Computed values

We ran r²SCAN on a (1 1 0) slab of TaZrSb (space group #139) (top layer half a layer of Ta, then ZrSb) and found that its surface energy γ is 1.5 J/m2.
When a (1 0 -1) slab of RhNiAg2F8 (space group #10) (top layer 2 F, then 2 F and Ag2NiRh) is calculated with r²SCAN, the surface energy γ is 0.2 J/m2.
We ran r²SCAN on the (121) surface of Zr6CuO (space group P-1) (ending in 2 Zr over Zr2CuO) and found that its surface energy γ is 1.6 J/m2.
We ran r²SCAN on a (1 0 0) slab of Zn4RhSc (space group #216) (top layer half a layer of Rh, then 2 Zn) and found that its surface energy γ is 1.7 J/m2.
When a (10-14) slab of ilmenite-type MnNiO3 (top layer O, then 2 O) is calculated with r2SCAN+U, the surface energy γ is 1.5 J/m2.
When a (0001) slab of Ga4LaSr (space group #191) (top layer half a layer of Sr, then 2 Ga) is calculated with r²SCAN, the surface energy γ is 1.1 J/m2.
We ran r²SCAN on a (0001) slab of AlScCO (space group #166) (top layer half a layer of Sc, then O) and found that its surface energy γ is 2.7 J/m2.
We ran r²SCAN on a (0 0 1) slab of In3Rh2Y2 (space group #12) (top layer In, then Y) and found that its surface energy γ is 1.3 J/m2.
When a (1 0 0) slab of NiTe2 (space group #205) (top layer Te, then Ni) is calculated with r²SCAN, the surface energy γ is 0.4 J/m2.
We ran r²SCAN on a (1 1 2) slab of CuCaO2 (space group #123) (top layer half a layer of O, then CaCu) and found that its surface energy γ is 1.1 J/m2.
We ran r²SCAN on a (1 1 -2) slab of Ir2Co13 (space group #2) (top layer Ir2Co13, then Ir2Co13) and found that its surface energy γ is 2.3 J/m2.
We ran r2SCAN+rVV10 on a (1 0 0) slab of Sn2OF2 (space group #12) (top layer Sn, then 2 F) and found that its surface energy γ is 0.3 J/m2.
When the (001) surface of Ba2In (space group Pnma) (ending in Ba over In) is calculated with r²SCAN, the surface energy γ is 0.4 J/m2.
When the (100) surface of CaRhSn2 (space group Cmcm) (ending in CaRhSn2 over CaRhSn2) is calculated with r²SCAN, the surface energy γ is 1.0 J/m2.
When a (01-12) slab of Sn3Ca9O2 (space group #164) (top layer half a layer of Ca, then Ca3Sn3O2) is calculated with r²SCAN, the surface energy γ is 0.8 J/m2.
We ran r²SCAN on a (1 1 0) slab of ZrF4 (space group #14) (top layer half a layer of F, then F, half a layer of F and F) and found that its surface energy γ is 0.5 J/m2.
When a (1 1 2) slab of D022 Ga3Nb (top layer Ga3Nb, then Ga3Nb) is calculated with r²SCAN, the surface energy γ is 1.4 J/m2.
When a (1 1 2) slab of In3Zr (space group #139) (top layer In3Zr, then In3Zr) is calculated with r²SCAN, the surface energy γ is 1.0 J/m2.
We ran r2SCAN+rVV10 on a (1 1 2) slab of Ba5Sb3F (space group #140) (top layer half a layer of Ba2F2, then Ba) and found that its surface energy γ is 0.6 J/m2.
We ran r²SCAN on the (001) surface of VAuGa (space group P4/nmm) (ending in Au over Ga) and found that its surface energy γ is 1.1 J/m2.
We ran r²SCAN on a (0 1 -1) slab of BiMgO5As (space group #2) (top layer O, then O) and found that its surface energy γ is 0.8 J/m2.
When a (1 1 0) slab of SnGeO3 (space group #14) (top layer Sn, then 2 O) is calculated with r2SCAN+rVV10, the surface energy γ is 0.3 J/m2.
When a (01-11) slab of Ga2BaH2 (space group #164) (top layer H, then Ga) is calculated with r²SCAN, the surface energy γ is 0.8 J/m2.
When the (100) surface of CuSi2P3 (space group Imm2) (ending in CuSi2P3 over CuSi2P3) is calculated with r²SCAN, the surface energy γ is 0.9 J/m2.
We ran r²SCAN on a (1 1 1) slab of PdFe3N (space group #221) (top layer half a layer of N, then Fe3Pd) and found that its surface energy γ is 2.0 J/m2.
We ran r2SCAN+rVV10 on a (1 3 0) slab of AlBiBa2S5 (space group #36) (top layer S, then 2 S and S) and found that its surface energy γ is 0.7 J/m2.
We ran r²SCAN on a (0 0 1) slab of V3Sc2Si4 (space group #92) (top layer half a layer of V, then Sc) and found that its surface energy γ is 2.3 J/m2.
When a (0 0 1) slab of Lu2Ba3O7 (space group #139) (top layer O, then Ba) is calculated with r²SCAN, the surface energy γ is 0.5 J/m2.
We ran r2SCAN+rVV10 on a (1 0 0) slab of As2Se3 (space group #62) (top layer Se, then AsSe) and found that its surface energy γ is 0.2 J/m2.
We ran r2SCAN+rVV10 on a (1 0 -1) slab of C3H4KN7O (space group #4) (top layer half a layer of H, then CN2) and found that its surface energy γ is 0.2 J/m2.
When a (0 1 0) slab of SnCuBi2S5 (space group #36) (top layer SnS2, then Bi) is calculated with r²SCAN, the surface energy γ is 0.3 J/m2.
We ran r2SCAN+rVV10 on a (1 0 -1) slab of CeLaBr4 (space group #10) (top layer half a layer of Br, then half a layer of Ce, half a layer of Br and LaBr2) and found that its surface energy γ is 0.2 J/m2.